{"formula": "Li2SnF6 (lithium tin fluoride)", "sg": "P321, No. 150", "case": "(10-10)-plane biaxial strain: -1%", "xc": "GW (G0W0 from PBEsol)", "remark": "doubtful: the cell may not be fully relaxed", "calculated minimum direct energy gap [eV]": 9.652}
{"formula": "scheelite-type WBaO4", "case": "+2.25% [001]/[110] shear strain", "xc": "DFT (r2SCAN)", "E_strained − E_unstrained [meV per atom]": 0.783, "shear stress σs [GPa]": 0.639}
{"formula": "NdIrSb (neodymium iridium antimonide)", "sg": "I4_1md, No. 109", "xc": "DFT (r2SCAN)", "total magnetic moment per atom [Bohr magnetons per atom]": 1.03}
{"formula": "ReTe2 (rhenium telluride)", "sg": "Pa-3, No. 205", "xc": "rev-vdW-DF2", "crystallographic density Dx [g/cm³]": 10.49, "mean nearest-neighbor separation [Å]": 2.694, "lattice parameter along the a axis [Å]": 6.537, "shortest interatomic distance involving Re [Å]": 2.694, "experiment": "ReTe2 (orthorhombic, Pbca): density = 9.712 g/cm³ (X-ray density)"}
{"formula": "Nb5C4N", "sg": "R-3m, No. 166", "xc": "hybrid DFT (HSE06)", "calculated band gap [eV]": 0.00}
{"formula": "TaCu2", "sg": "Cmcm", "xc": "DFT (PBEsol)", "DOS near EF (about ±0.2 eV) [states/eV per atom]": 0.717}
{"formula": "Hf2Al2NbN5 (hafnium aluminum niobium nitride)", "sg": "R-3m, No. 166", "xc": "HISS", "DOS near EF (about ±0.2 eV) [states/eV per atom]": 0.116}
{"formula": "Y8C2BiSb3", "sg": "Amm2, No. 38", "xc": "r2SCAN+SOC", "DOS near EF (about ±0.4 eV) [states/eV per atom]": 0.687}
{"formula": "MnFe2Ga3 intermetallic", "sg": "Cmmm, No. 65", "xc": "PET-OMat-S (machine-learned potential)", "remark": "without LO-TO splitting", "highest-frequency Γ mode without LO–TO splitting [cm^-1]": 258}
{"formula": "In3GaAl2As6 (indium gallium aluminum arsenide)", "sg": "Cm, No. 8", "case": "(001)-plane biaxial strain: -1.2%", "xc": "DFT (r2SCAN)", "mean atomic volume [Å³/atom]": 25.1}
{"formula": "VAu6Li intermetallic", "sg": "P4/mmm, No. 123", "case": "lattice fixed to that of VAu6Cu", "xc": "DFT (PBEsol)", "mean nearest-neighbor separation [Å]": 2.840, "Li-site bond length averaged over the 12 nearest neighbours [Å]": 2.848}
{"formula": "Nb2Ru3Sn2 intermetallic", "sg": "R3m, No. 160", "case": "+2.25% [1-100]/[11-20] shear strain", "xc": "mTASK", "calculated minimum direct energy gap [eV]": 0.993}